r2SCAN run on PtAuZn intermetallic [Amm2] finished: 5d-projected local density of states at the Fermi level per eV per platinum atom = 0.15, 5d-projected local density of states at the Fermi level per eV per gold atom = 0.053, 3d-projected local density of states at the Fermi level per eV per zinc atom = 0.005
r2SCAN run on strontium platinum bismuth arsenide (Sr2Pt4BiAs3) [P-4m2] finished: 4d-projected local density of states at the Fermi level per eV per strontium atom = 0.31, 5d-projected local density of states at the Fermi level per eV per platinum atom = 0.40, 6s-projected local density of states at the Fermi level per eV per bismuth atom = 0.058, 6p-projected local density of states at the Fermi level per eV per bismuth atom = 0.38, 4s-projected local density of states at the Fermi level per eV per arsenic atom = 0.062, 4p-projected local density of states at the Fermi level per eV per arsenic atom = 0.46
r2SCAN run on NiCuP [F-43m] finished: 3d-projected local density of states at the Fermi level per eV per nickel atom = 0.78, 3d-projected local density of states at the Fermi level per eV per copper atom = 0.18, 3p-projected local density of states at the Fermi level per eV per phosphorus atom = 0.49
r2SCAN run on magnesium niobium antimonide (Mg14NbSb) [Amm2] finished: 4d-projected local density of states at the Fermi level per eV per niobium atom = 1.12, 5s-projected local density of states at the Fermi level per eV per antimony atom = 0.015, 5p-projected local density of states at the Fermi level per eV per antimony atom = 0.27
r2SCAN run on hafnium niobium gallium carbide (HfNbGaC) [P-3m1] finished: 5d-projected local density of states at the Fermi level per eV per hafnium atom = 0.36, 4d-projected local density of states at the Fermi level per eV per niobium atom = 0.52, 4s-projected local density of states at the Fermi level per eV per gallium atom = 0.012, 4p-projected local density of states at the Fermi level per eV per gallium atom = 0.15, 2p-projected local density of states at the Fermi level per eV per carbon atom = 0.038
r2SCAN run on strontium aluminum germanide (SrAl2Ge2) [P-3m1] finished: 4d-projected local density of states at the Fermi level per eV per strontium atom = 0.049, 3p-projected local density of states at the Fermi level per eV per aluminum atom = 0.020, 4s-projected local density of states at the Fermi level per eV per germanium atom = 0.006, 4p-projected local density of states at the Fermi level per eV per germanium atom = 0.051
r2SCAN run on K8Au2OSe [Cmmm] finished: 5d-projected local density of states at the Fermi level per eV per gold atom = 0.006, 2p-projected local density of states at the Fermi level per eV per oxygen atom = 0.12, 4p-projected local density of states at the Fermi level per eV per selenium atom = 0.17
r2SCAN+rVV10 run on barium lanthanum telluride (BaLa5Te6) [C2/m] finished: 5d-projected local density of states at the Fermi level per eV per barium atom = 0.49, 5d-projected local density of states at the Fermi level per eV per lanthanum atom = 0.96, 4f-projected local density of states at the Fermi level per eV per lanthanum atom = 0.22, 5s-projected local density of states at the Fermi level per eV per tellurium atom = 0.004, 5p-projected local density of states at the Fermi level per eV per tellurium atom = 0.065
r2SCAN+rVV10 run on Gd8CrTe13Cl [Cmc21] finished: 5d-projected local density of states at the Fermi level per eV per gadolinium atom = 0.016, 4f-projected local density of states at the Fermi level per eV per gadolinium atom = 0.003, 3d-projected local density of states at the Fermi level per eV per chromium atom = 0.004, 5s-projected local density of states at the Fermi level per eV per tellurium atom = 0.00, 5p-projected local density of states at the Fermi level per eV per tellurium atom = 0.037, 3p-projected local density of states at the Fermi level per eV per chlorine atom = 0.002
r2SCAN run on CCaNNi [P4/nmm] finished: 3d-projected local density of states at the Fermi level per eV per calcium atom = 0.21, 3d-projected local density of states at the Fermi level per eV per nickel atom = 0.52, 2p-projected local density of states at the Fermi level per eV per carbon atom = 0.25, 2p-projected local density of states at the Fermi level per eV per nitrogen atom = 0.14
r2SCAN run on Y5Al4 intermetallic [P2_1/c] finished: 4d-projected local density of states at the Fermi level per eV per yttrium atom = 0.82, 3p-projected local density of states at the Fermi level per eV per aluminum atom = 0.59
r2SCAN run on PdRhTeO6 [P-31c] finished: 4d-projected local density of states at the Fermi level per eV per palladium atom = 0.22, 4d-projected local density of states at the Fermi level per eV per rhodium atom = 0.44, 5s-projected local density of states at the Fermi level per eV per tellurium atom = 0.005, 5p-projected local density of states at the Fermi level per eV per tellurium atom = 0.015, 2p-projected local density of states at the Fermi level per eV per oxygen atom = 0.086
r2SCAN run on La3Mg [C2/m] finished: 5d-projected local density of states at the Fermi level per eV per lanthanum atom = 1.02, 4f-projected local density of states at the Fermi level per eV per lanthanum atom = 0.11
r2SCAN run on Ba4Ag2Zn intermetallic [I4/mmm] finished: 5d-projected local density of states at the Fermi level per eV per barium atom = 1.29, 4d-projected local density of states at the Fermi level per eV per silver atom = 0.037, 3d-projected local density of states at the Fermi level per eV per zinc atom = 0.007
r2SCAN run on Cr3FeIr12 intermetallic [P4/mmm] finished: 3d-projected local density of states at the Fermi level per eV per chromium atom = 0.81, 3d-projected local density of states at the Fermi level per eV per iron atom = 0.62, 5d-projected local density of states at the Fermi level per eV per iridium atom = 0.72
r2SCAN run on MnPd6Au12 intermetallic [R-3] finished: 3d-projected local density of states at the Fermi level per eV per manganese atom = 0.14, 4d-projected local density of states at the Fermi level per eV per palladium atom = 0.25, 5d-projected local density of states at the Fermi level per eV per gold atom = 0.081
r2SCAN run on BaMg5Pd2 intermetallic [Immm] finished: 5d-projected local density of states at the Fermi level per eV per barium atom = 1.09, 4d-projected local density of states at the Fermi level per eV per palladium atom = 0.12
r2SCAN run on MgCo8 intermetallic [I4/mmm] finished: 3d-projected local density of states at the Fermi level per eV per cobalt atom = 0.57
r2SCAN run on LaAg12 intermetallic [I4/mmm] finished: 5d-projected local density of states at the Fermi level per eV per lanthanum atom = 1.00, 4f-projected local density of states at the Fermi level per eV per lanthanum atom = 0.11, 4d-projected local density of states at the Fermi level per eV per silver atom = 0.038
r2SCAN run on thorium americium oxide (Th4AmO10) [I4/mmm] finished: 6d-projected local density of states at the Fermi level per eV per thorium atom = 0.002, 5f-projected local density of states at the Fermi level per eV per thorium atom = 0.004, 6d-projected local density of states at the Fermi level per eV per americium atom = 0.018, 5f-projected local density of states at the Fermi level per eV per americium atom = 1.23, 2p-projected local density of states at the Fermi level per eV per oxygen atom = 0.032
r2SCAN run on In8Bi intermetallic [I4/mmm] finished: 5s-projected local density of states at the Fermi level per eV per indium atom = 0.12, 5p-projected local density of states at the Fermi level per eV per indium atom = 0.33, 6s-projected local density of states at the Fermi level per eV per bismuth atom = 0.042, 6p-projected local density of states at the Fermi level per eV per bismuth atom = 0.51
r2SCAN run on Mg3Cu2Ga4 [C2/m] finished: 3d-projected local density of states at the Fermi level per eV per copper atom = 0.079, 4s-projected local density of states at the Fermi level per eV per gallium atom = 0.047, 4p-projected local density of states at the Fermi level per eV per gallium atom = 0.44
r2SCAN run on TaIrZn intermetallic [Cmcm] finished: 5d-projected local density of states at the Fermi level per eV per tantalum atom = 0.63, 5d-projected local density of states at the Fermi level per eV per iridium atom = 0.29, 3d-projected local density of states at the Fermi level per eV per zinc atom = 0.010
r2SCAN run on WPd4 intermetallic [R-3m] finished: 5d-projected local density of states at the Fermi level per eV per tungsten atom = 1.23, 4d-projected local density of states at the Fermi level per eV per palladium atom = 0.93